| crystal | space group | case | theory | remark | result |
|---|---|---|---|---|---|
| Zr$_2$AgAl$_2$ (100) | P4/mbm | film thickness 13.2 Å | DFT (PBEsol) | - | density of states within about 0.2 eV of the Fermi level 0.677 states/eV per atom |
| In5Bi | R32 | (10-10) surface, 9.9 Å film | r2SCAN+SOC | doubtful: the cells may differ in a second way, such as a distortion that only some of them made, so their differences needn't come from the stated change | density of states within about 0.2 eV of the Fermi level 0.357 states/eV per atom |
| Ti$_2$CoGa$_3$ (10$\bar{1}$0) | P6$_3$/mmc | film thickness 13.0 Å | HISS | - | density of states within about 0.2 eV of the Fermi level 0.250 states/eV per atom; spin polarisation near the Fermi level 3.92 %; largest spin moment on one atom 1.674 μB |
| Ti$_5$Co$_6$Ni (001) | Immm | film thickness 5.9 Å | r2SCAN+rVV10 | - | density of states within about 0.2 eV of the Fermi level 1.023 states/eV per atom |
| NbW4 | C2/m | - | r2SCAN+SOC | - | density of states within about 0.2 eV of the Fermi level 0.362 states/eV per atom |
| CoCu$_3$Sn$_6$ (001) | P2$_1$/c | film thickness 18.2 Å | HSE06 hybrid DFT | - | density of states within about 0.2 eV of the Fermi level 0.353 states/eV per atom |
| CrAl4 | - | (101) film, about 12 Å thick ({215} on the underlying tetragonal axes), with Au for the outermost Al | HSEsol | - | density of states within about 0.2 eV of the Fermi level 0.321 states/eV per atom; spin polarisation near the Fermi level -18.77 %; largest spin moment on one atom 3.686 μB |
| Li$_3$SmBi$_2$ | P$\bar{3}$m1 | - | r2SCAN meta-GGA | - | density of states within about 0.2 eV of the Fermi level 0.886 states/eV per atom; spin polarisation near the Fermi level 79.50 %; largest spin moment on one atom 5.241 μB |